Cs2Tl2I3Cl3 in R3m, +0.5% biaxial strain in the (0001) plane by GGA-PBEsol -> volume 40 Å³/atom